Simulation summary

1. KAgSnCl₆ [P312]: GGA-PBEsol Voigt–Reuss–Hill shear modulus 4.80 GPa, VRH Young's modulus 12.99 GPa, elastic stiffness c11 29.69 GPa, elastic stiffness c12 19.31 GPa, elastic stiffness c13 9.96 GPa
2. NaCdPS₄ [I4̄]: MACE-MPA-0 (machine-learned potential) Voigt–Reuss–Hill shear modulus 5.52 GPa, VRH Young's modulus 15.36 GPa, elastic stiffness c11 35.04 GPa, elastic stiffness c12 17.43 GPa, elastic stiffness c13 20.41 GPa, elastic stiffness c33 28.98 GPa
3. ZrPd₂Au [I4/mmm]: EAM (force field) Voigt–Reuss–Hill shear modulus 24.47 GPa, VRH Young's modulus 69.74 GPa, elastic stiffness c11 165.4 GPa, elastic stiffness c12 149.6 GPa, elastic stiffness c13 149.6 GPa, elastic stiffness c33 171.2 GPa
4. CuAl₂Ga₃O₈ [R3m]: HSE Voigt–Reuss–Hill shear modulus 83.68 GPa, VRH Young's modulus 220.1 GPa, ω_max(Γ) of the simulation cell 761.3 cm^-1, polycrystalline Poisson's ratio ν (Hill average) 0.315, v_L (polycrystal) 7.539 km/s, polycrystalline shear wave velocity 3.915 km/s
5. platinum diselenide (PtSe₂) [Fd3̄m]: GGA-PBEsol Voigt–Reuss–Hill shear modulus 20.65 GPa, VRH Young's modulus 53.47 GPa, elastic stiffness c11 60.04 GPa, elastic stiffness c12 35.11 GPa, elastic stiffness c44 28.96 GPa
6. MoRh₆Sn [P4/mmm]: PET-OMAD-S (machine-learned potential) Voigt–Reuss–Hill shear modulus 130.6 GPa, VRH Young's modulus 332.6 GPa, elastic stiffness c11 415.6 GPa, elastic stiffness c12 126.3 GPa, elastic stiffness c13 184.5 GPa, elastic stiffness c33 384.4 GPa
7. MgAg₂TiS₄ [I4̄2m]: SevenNet-l3i5 (machine-learned potential) Voigt–Reuss–Hill shear modulus 12.51 GPa, VRH Young's modulus 34.83 GPa, elastic stiffness c11 62.68 GPa, elastic stiffness c12 47.36 GPa, elastic stiffness c13 49.18 GPa, elastic stiffness c33 69.17 GPa
8. rhombohedral PZO [R3c]: PET-OMAD-S (machine-learned potential) Voigt–Reuss–Hill shear modulus 53.64 GPa, VRH Young's modulus 138.6 GPa, elastic stiffness c11 208.1 GPa, elastic stiffness c12 99.40 GPa, elastic stiffness c13 61.14 GPa, elastic stiffness c33 158.3 GPa
9. Sn₄AsI₃Br₂ [C2/m]: GGA-PBEsol Voigt–Reuss–Hill shear modulus 10.81 GPa, VRH Young's modulus 27.11 GPa, ω_max(Γ) of the simulation cell 156.0 cm^-1, Sn₄AsI₅–Sn₄AsBr₅ mixing energy (C2/m endmembers as reference) 1.158 meV atom⁻¹, polycrystalline Poisson's ratio ν (Hill average) 0.254, v_L (polycrystal) 2.509 km/s
10. Sr2Sc2InGa [Imma]: PET-MAD-S 1.6 (machine-learned potential) Voigt–Reuss–Hill shear modulus 21.98 GPa, VRH Young's modulus 56.06 GPa, ω_max(Γ) of the simulation cell 251.3 cm^-1, SrScIn–SrScGa mixing energy (P4/nmm endmembers as reference) 15.05 meV atom⁻¹, polycrystalline Poisson's ratio ν (Hill average) 0.275, v_L (polycrystal) 4.152 km/s
11. Ca₂Al₃ [Immm]: MACE-MPA-0 (machine-learned potential) Voigt–Reuss–Hill shear modulus 30.16 GPa, VRH Young's modulus 74.26 GPa, polycrystalline Poisson's ratio ν (Hill average) 0.231, v_L (polycrystal) 6.286 km/s, polycrystalline shear wave velocity 3.717 km/s, elastic-constant Debye temperature T_D 422.0 K
12. CdHgZnSe₃ [Pmm2]: GGA-PBEsol Voigt–Reuss–Hill shear modulus 18.18 GPa, VRH Young's modulus 49.17 GPa, polycrystalline Poisson's ratio ν (Hill average) 0.352, v_L (polycrystal) 3.506 km/s, polycrystalline shear wave velocity 1.674 km/s, elastic-constant Debye temperature T_D 188.6 K